r2SCAN+rVV10 predicts that AlInSrS4 in Cmcm has a hole eff. mass (a direction) of 0.66 m_e, an effective hole mass along the crystallographic c axis of 2.6 m_e and a hole effective mass along b of 30 m_e.
r2SCAN+rVV10 gives K2AgBr4 in P4/mmm an energy separation to the next valence band of the same spin of 0.91 eV.
r2SCAN+U predicts that Fe3SnV2(PO4)6 in P1 has a mean atoms-in-molecules (AIM) basin volume for Fe of 7.5 Å3, a mean atoms-in-molecules (AIM) basin volume for Sn of 9.5 Å3, a mean atoms-in-molecules (AIM) basin volume for V of 10.4 Å3, a mean atoms-in-molecules (AIM) basin volume for P of 2.8 Å3 and a mean atoms-in-molecules (AIM) basin volume for O of 15.2 Å3.
r2SCAN+rVV10 predicts that PdLaBaS3 in Cmcm has a ρλ along the worst axis of 87.6 ×10⁻¹⁶ Ω m².
r2SCAN predicts that NbLaSrBaO6 in P222 has a number of electrons in occupied 4d states per Nb atom of 2.5, a VBM-referenced center of mass of the occupied Nb 4d partial DOS of -3.05 eV, a number of electrons in occupied 2p states per O atom of 5.0 and a VBM-referenced center of mass of the occupied O 2p partial DOS of -1.48 eV.
r2SCAN+U predicts that NiAlIrO6 in P-31c has a relative change in magnetic moment per unit volumetric strain, (dM/M)/(dV/V) of 0.76 and a bulk modulus under hydrostatic loading of 153 GPa.
r2SCAN predicts that Pt6La5Ca in Immm has a CIELAB lightness L* of 75, an a* value of 0.00, a b* value of 3 and a chroma C* of 3.
r2SCAN gives BaPtAs2O8 in C2/m a number of electrons in occupied 4p states per As atom of 1.2, a VBM-referenced center of mass of the occupied As 4p partial DOS of -5.63 eV, a number of electrons in occupied 2p states per O atom of 5.0 and a VBM-referenced center of mass of the occupied O 2p partial DOS of -3.57 eV.